Crystal  Symmetry  Functional  E_form [eV/atom]
TiIr2Al  Fm-3m  PET-OMAD-S (machine-learned potential)  -0.93